Simulation summary

LiNbO3-type lead nickelate(10-17) surface; DFT (r2SCAN); surface energy 1.02 J/m^2